compound  symmetry  theory  result
tetragonal Tb5Au2Sb (terbium gold antimonide)  I4/mcm  r²SCAN  antimony 5p occupation number per atom 3.8; occupied Sb 5p band centre relative to E_F -3.02 eV
hexagonal CeIr3B2 (cerium iridium boride)  P6/mmm  r²SCAN  ε′(633 nm) 7.8; dielectric loss factor ε″ at 633 nm wavelength 28
orthorhombic intermetallic Zr5Co2Bi2  Cmce  r²SCAN  absolute value of eQV_zz/h at the bismuth nucleus 219 MHz; highest nuclear quadrupole resonance frequency of bismuth 35.3 MHz
hexagonal intermetallic Mo2FeCo3  P6_3/mmc  r²SCAN  average QTAIM charge of Mo 0.43 e; average QTAIM charge of Fe 0.03 e; average QTAIM charge of Co -0.30 e